harmonic transition-state theory on RPBE//rev-vdW-DF2 run on splitting of cyclo[CH2CH2CH2CH2CH] into cyclo[CH2CH2CH2CHCH] and atomic hydrogen on silicon-terminated PtSi(011) (all species adsorbed, axes b < a < c) finished: log10 of the forward rate constant in s⁻¹ at 200 °C = 1.7, log10 of the forward rate constant in s⁻¹ at 300 °C = 3.7, log10 of the forward rate constant in s⁻¹ at 400 °C = 5.1, log10 of the backward rate constant in site⁻¹ s⁻¹ at 300 °C and unit coverages = 1.6